Computed values

Crystal, Case, Method, Remark, Result
gaseous Nb(NEt2)3, name: tris(diethylamido)niobium, B2GP-PLYP-D3(BJ)//ωB97X-D3(BJ), not checked against measurements, VIE 5.21 eV; adiabatic ionization energy (rearranged cation) 4.64 eV; EA_ad 0.13 eV; anion vertical electron detachment energy (VEDE) 0.68 eV
gaseous P(NMe2)2, name: bis(dimethylamido)phosphorus, CCSD(T)//ωB97X-D3(BJ), not checked against measurements, VIE 6.01 eV; adiabatic ionization energy (AIE) 5.42 eV; EA_ad 0.64 eV; anion vertical electron detachment energy (VEDE) 1.07 eV
gaseous Ru(acac), name: (acetylacetonato)ruthenium, CCSD(T)//ωB97X-D3(BJ), not checked against measurements; a ground state's spin is unsure, VIE 6.59 eV; adiabatic ionization energy (AIE) 6.52 eV; electron affinity (vertical) 0.49 eV; EA_ad 0.81 eV
gaseous CoCp(CO), name: carbonyl(cyclopentadienyl)cobalt, r2SCAN-D4//ωB97X-D3(BJ), -, VIE 7.57 eV
gaseous PtCl2(CO)2, name: dicarbonyldichloroplatinum, r2SCAN-D4//ωB97X-D3(BJ), not checked against measurements, VIE 9.91 eV; adiabatic ionization energy (AIE) 9.64 eV; electron affinity (vertical) 1.22 eV; EA_ad 1.98 eV; anion vertical electron detachment energy (VEDE) 3.01 eV
gaseous MoBr5, name: molybdenum pentabromide, CCSD(T)//ωB97X-D3(BJ), not checked against measurements, VIE 8.70 eV; electron affinity (vertical) 3.46 eV; EA_ad 4.19 eV; anion vertical electron detachment energy (VEDE) 4.17 eV
gaseous BCl3(AsH3), name: (arsine)trichloroboron, B2GP-PLYP-D3(BJ)//ωB97X-D3(BJ), not checked against measurements, VIE 10.27 eV; adiabatic EA (anion relaxes to weakly associated fragments) 1.78 eV; E(neutral) − E(anion) at the optimised anion geometry (weakly bound fragments) 4.98 eV
gaseous GaCl2(NMe2), name: dichloro(dimethylamido)gallium, CCSD(T)//ωB97X-D3(BJ), -, VIE 8.93 eV
gaseous InFCl2, name: dichlorofluoroindium, ωB97M-V//ωB97X-D3(BJ), not checked against measurements, VIE 12.17 eV; adiabatic ionization energy (AIE) 11.35 eV; electron affinity (vertical) 1.14 eV; EA_ad 2.43 eV; anion vertical electron detachment energy (VEDE) 3.50 eV
gaseous CdH, name: cadmium monohydride, CCSD(T)//ωB97X-D3(BJ), not checked against measurements, VIE 7.60 eV; adiabatic ionization energy (AIE) 7.58 eV; electron affinity (vertical) 0.88 eV; EA_ad 1.00 eV; anion vertical electron detachment energy (VEDE) 1.09 eV
gaseous PS2, name: phosphorus disulfide, PBE0-D3(BJ)//ωB97X-D3(BJ), not checked against measurements, VIE 9.34 eV; adiabatic ionization energy (rearranged cation) 8.57 eV; electron affinity (vertical) 2.48 eV; EA_ad 2.96 eV; anion vertical electron detachment energy (VEDE) 3.23 eV
gaseous Ir(acac)(CO), name: (acetylacetonato)(carbonyl)iridium, PBE0-D3(BJ)//ωB97X-D3(BJ), not checked against measurements, VIE 7.52 eV; adiabatic ionization energy (AIE) 7.41 eV; electron affinity (vertical) 1.15 eV; EA_ad 1.58 eV; anion vertical electron detachment energy (VEDE) 2.21 eV